First-principles data

The (110) surface plane of tetragonal ZrPbO4 [#109] (12.3 Å thick film) was studied in DFT-HSE06, where its avg. NN distance rNN equals 2.056 Å, its z_max − z_min of the slab's atomic positions equals 11.89 Å and its closest atom–atom distance equals 1.978 Å.
Within GAM, the (100) surface plane of orthorhombic Ga5N2P2As [#44] (5.5 Å thick film) is found to have a valence band maximum below the vacuum level of 4.68 eV.
The (100) surface plane of tetragonal AgCu2Al4 [#107] (6.9 Å thick film) was studied in DFT-PBEsol (remark: doubtful: the cell's symmetry or starting geometry may have kept it from a lower structure), where its near-Fermi-level density of states (DOS, window half-width ≈ 0.2 eV) equals 0.387 states/eV per atom.
Within DFT-HSE06, the (100) surface plane of tetragonal Ni3GeSe4 [#121] (5.4 Å thick film) (remark: doubtful: it includes the strain energy of another functional's geometry) is found to have a surface energy of 0.27 J/m².